First-principles data

[HSE] (11-20)-oriented rhombohedral CsClF6 surface (space group No. 166), 11.4 Å thin film: CBM depth below vacuum = 4.4 eV
[r²SCAN] (1 1 0)-oriented monoclinic PtNiGa surface (space group No. 12), 10.2 Å thin film: nearest-neighbor distance averaged over all atoms = 2.486 angstrom, height difference between the highest and lowest nuclei in the film = 9.097 angstrom, shortest nearest-neighbor distance = 2.450 angstrom
[HSEsol] Chevrel-phase NaMo6Se8, selenium-site sulfur (next to 4 Mo), 1 out of 16: electronic density of states near the Fermi level (within about 0.4 eV) = 0.348 states/eV per atom
[OFR2] Nb3Rh7 (space group C2/m), (100) surface, 6.9 Å film: electronic density of states near the Fermi level (within about 0.2 eV) = 0.770 states/eV per atom
[r²SCAN] hexagonal Ta2Nb4CN5 (space group No. 187), neutral nitrogen interstitial, 48 atoms per supercell: max. displacement of host atoms = 0.436 angstrom
[GGA-PBEsol] rhombohedral CaTaN2 (space group No. 166): calculated E_gap = 0.0 eV
[r²SCAN] (11-20)-oriented trigonal W2RuNi2Si4 surface (space group No. 156), 7.8 Å thin film: surface energy γ = 1.9 J/m²
[HSE] Ti5Se4 (space group I4/m), Na substituting for Ti (7-fold site), 10% Na: electronic density of states near the Fermi level (within about 0.4 eV) = 0.473 states/eV per atom
[r²SCAN] triclinic Ta2W3S10 (space group No. 1), sulfur-site bromine (site 10 of 10), 1 out of 20: electronic density of states near the Fermi level (within about 0.4 eV) = 0.275 states/eV per atom
[HSE] tetragonal Y2CoNi3Ga4 (space group No. 115), neutral nickel vacancy (4-fold site), 30 atoms per supercell: electronic density of states near the Fermi level (within about 0.4 eV) = 0.465 states/eV per atom
[HSE] orthorhombic NaNiF3 (space group No. 63), neutral fluorine vacancy (site 1 of 2), relative to the pure elements, supercell of 30 atoms (remark: not the ground state; doubtful: it includes the strain energy of another functional's geometry): defect formation enthalpy ΔHf = 5.3 eV
[DFT-LDA] rhombohedral Sc3GaO6 (space group No. 148), gallium-site tin (site 1 of 2), 1 out of 4 (remark: doubtful: it includes the strain energy of another functional's geometry): substitution energy E_sub = 3.6 eV
[optB88-vdW] rhombohedral SnGe3Si10 (space group No. 160), germanium-site indium (site 2 of 3), 1 out of 9: electronic density of states near the Fermi level (within about 0.4 eV) = 0.082 states/eV per atom
[DFT-LDA] (1 1 0)-oriented monoclinic Cs2Ga2As2O surface (space group No. 12), 11.4 Å thin film: CBM depth below vacuum = 2.0 eV
[GGA-PBEsol] Mg2SiO4 (space group P-3m1), Pt substituting for Mg (site 2 of 2), 12.5% Pt: net μ_spin per cell = 2 Bohr magnetons, max. atomic spin moment ms = 1.217 Bohr magnetons
[HSE] tetragonal BaPdN (space group No. 131), nitrogen-site oxygen, 1 out of 8: electronic density of states near the Fermi level (within about 0.4 eV) = 0.365 states/eV per atom
[HSEsol] VHf2NbC4 (space group C2/m), (010) surface, 6.3 Å film: electron work function = 3.6 eV
[WC] tetragonal CsO4I (space group No. 141): calculated E_gap = 3.1 eV
[vdW-DF2] tetragonal Ba2InGa7 (space group No. 115): electronic density of states near the Fermi level (within about 0.4 eV) = 0.301 states/eV per atom
[HSE] orthorhombic Rh2Ir5Pt (space group No. 21): polycrystalline P-wave velocity = 5.652 km/s, transverse wave speed cT in a polycrystalline solid = 3.264 km/s, θD from elastic constants = 448.0 K
[r2SCAN+D3(BJ)] monoclinic H3CuZnO3Cl (space group No. 11), neutral hydrogen interstitial, relative to the pure elements, supercell of 36 atoms: defect formation enthalpy ΔHf = 0.5 eV
[r²SCAN] Cu3TaTe4 (space group P-43m), Se substituting for Te, 1 in 16: substitution energy E_sub = -0.5 eV
[GGA-PBEsol] Sc3As2S, (10-10) film, about 10 Å thick ({211} on the underlying cubic axes), with Bi for the outermost Sc: electronic density of states near the Fermi level (within about 0.2 eV) = 0.271 states/eV per atom
[r²SCAN] P2WO8, phosphorus-site silicon in a sheet, 1 out of 6: lattice parameter along the a axis = 5.164 angstrom, vertical distance between the top and bottom atoms = 6.556 angstrom, ⟨d⟩ from the doped site to its 4 NNs = 1.623 angstrom, per-atom area change ΔA/A0 = 1.095 %
[r2SCAN-L] hexagonal YZn2Ga (space group No. 194): calculated E_gap = 0.0 eV
[SevenNet-0 (machine-learned potential)] tetragonal Pd3Au12In (space group No. 123), neutral palladium vacancy (site 1 of 2), relative to the pure elements, supercell of 32 atoms: defect formation enthalpy ΔHf = 0.6 eV
[r²SCAN] rhombohedral PtPdNi2 (space group No. 166): lattice parameter along the a axis = 2.666 angstrom, cell parameter along the c axis = 51.35 angstrom, ρ = 13.20 g/cm³, nearest-neighbor distance averaged over all atoms = 2.540 angstrom, shortest nearest-neighbor distance = 2.455 angstrom
[GGA-PBEsol] LaTa6Sn6 (space group P6/mmm), neutral La interstitial, 26-atom cell: electronic density of states near the Fermi level (within about 0.4 eV) = 0.452 states/eV per atom
[PET-MAD-S 1.6 (machine-learned potential)] Ga4Al2P3Sb3 (space group Cm): B0 = 62 GPa
[r²SCAN] Na2TlSbI6 (space group R3), Mg substituting for Na (site 1 of 2), 1 in 8: net μ_spin per cell = 1 Bohr magnetons, max. atomic spin moment ms = 0.166 Bohr magnetons
[MACE-MPA-0 (machine-learned potential)] (0001)-oriented rhombohedral Cr3Fe surface (space group No. 166), 4.8 Å thin film: surface energy γ = 3.1 J/m²
[vdW-DF-C09] cubic LiFe3C (space group No. 221): electronic density of states near the Fermi level (within about 0.4 eV) = 0.843 states/eV per atom, near-EF spin polarization = -60.31 %, max. atomic spin moment ms = 1.696 Bohr magnetons